Calculated properties

- NaI (100)/KHgF3 (100): r2SCAN+rVV10 work per unit area to separate the interface into two free surfaces 0.911 J m⁻², closest atomic contact across the interface 2.24 Å, interfacial dipole shift 0.934 eV
- C2/c SnNb2O6(100) on R-3c LaAlO3(0001): r2SCAN+rVV10 work per unit area to separate the interface into two free surfaces 1.04 J m⁻², closest atomic contact across the interface 2.15 Å, interfacial dipole shift 0.308 eV
- LiCl (100)/InSe (0001) [P-6m2]: r2SCAN+rVV10 work per unit area to separate the interface into two free surfaces 0.232 J m⁻², closest atomic contact across the interface 3.22 Å, interfacial dipole shift -0.0644 eV
- KMgF3 (100)/SrMoO4 (001): r2SCAN+rVV10 work per unit area to separate the interface into two free surfaces 0.929 J m⁻², closest atomic contact across the interface 2.16 Å, interfacial dipole shift 0.490 eV
- film of Ir (001) on HfO2 (110) (polar orthorhombic hafnia type): r2SCAN+rVV10 (remark: this method failed a lab check: a work of adhesion's change between two substrates) reversible work per unit area to separate the interface into two free surfaces 2.20 J m⁻², interfacial work of adhesion (bounded above by 2γ of the metal) 2.20 J m⁻², contact angle 112 degrees
- P21/m V2O5(001) on I41/amd LuVO4(100): r2SCAN+rVV10 work per unit area to separate the interface into two free surfaces 0.503 J m⁻², closest atomic contact across the interface 2.45 Å, interfacial dipole shift -0.576 eV
- LiI (100)/NbRuSb (110): r2SCAN+rVV10 work per unit area to separate the interface into two free surfaces 0.785 J m⁻², closest atomic contact across the interface 2.75 Å, interfacial dipole shift -1.14 eV
- Fm-3m ScS(100) on Pm-3m ScPt3(100): r2SCAN+rVV10 work per unit area to separate the interface into two free surfaces 2.73 J m⁻², closest atomic contact across the interface 2.48 Å, ΔΦ (film relative to the substrate) -2.45 eV
- P63/mmc C(0001) on R3m NiS(10-11): r2SCAN+rVV10 work per unit area to separate the interface into two free surfaces 0.0886 J m⁻², closest atomic contact across the interface 3.12 Å, ΔΦ (film relative to the substrate) -1.11 eV
- Fm-3m Ir(110) on Fm-3m Rh(110), fit 2: r2SCAN+rVV10 work per unit area to separate the interface into two free surfaces 6.77 J m⁻², closest atomic contact across the interface 2.69 Å, ΔΦ (film relative to the substrate) 0.564 eV
- BaF2 (111)/Bi2O2Se (101), fit 2: r2SCAN+rVV10 work per unit area to separate the interface into two free surfaces 0.371 J m⁻², closest atomic contact across the interface 2.54 Å, interfacial dipole shift -0.219 eV
- Ti (10-10)/SrS (100): r2SCAN+rVV10 (remark: this method failed a lab check: work of separation) work per unit area to separate the interface into two free surfaces 1.22 J m⁻²
- Si2N2O (110)/BiGaO3 (100): r2SCAN+rVV10 work per unit area to separate the interface into two free surfaces 2.42 J m⁻², closest atomic contact across the interface 1.62 Å, interfacial dipole shift 1.19 eV
- P-3m1 MgI2(0001) on P-3m1 SrMg2Bi2(0001): r2SCAN+rVV10 work per unit area to separate the interface into two free surfaces 0.202 J m⁻², closest atomic contact across the interface 3.37 Å, interfacial dipole shift -0.435 eV
- CaO (100)/CrSBr (001): r2SCAN+rVV10 work per unit area to separate the interface into two free surfaces 0.292 J m⁻², closest atomic contact across the interface 3.27 Å, interfacial dipole shift -1.05 eV
- Ti (0001)/AlN (10-10): r2SCAN+rVV10 (remark: this method failed a lab check: work of separation) work per unit area to separate the interface into two free surfaces 3.10 J m⁻²